| Formula | Symmetry | System | Functional | Result |
|---|---|---|---|---|
| V₇W₂Mo₂(401̄) surface | C2/m | - | r²SCAN | surface energy per unit area 2.98 J m⁻² |
| Sr₂(NO₃)(OH)₃(101̄1) surface | P6̄2m | - | r²SCAN+rVV10 | surface energy per unit area 0.77 J m⁻² |
| Cu₂CoO₄ | Fd3̄m | - | r²SCAN+U | volume 10.0 A^3/atom |
| ThCN(111̄) surface | C2/m | - | r²SCAN | surface energy per unit area 0.86 J m⁻² |
| Ag2HgSiSe4 | I-4 | - | HSE06 | calculated band gap 1.30 eV |
| Bi₂VO₅ | C2/c | - | r²SCAN+U | bulk modulus B0 58 GPa |
| K6SrBr8 | Fm-3m | (100) surface | r²SCAN | surface energy per unit area 0.15 J m⁻² |
| Ni₅GeO₄(BO₃)₂ | Pmc2₁ | - | r²SCAN+DMFT at 600 K, paramagnetic | largest DMFT instantaneous on-site magnetic moment (z component) 1.92 μ_B; maximum persistent local magnetic moment along one axis in the paramagnetic state (DMFT) 1.89 μ_B; calculated energy gap of the paramagnetic state from dynamical mean-field theory 2.5 eV |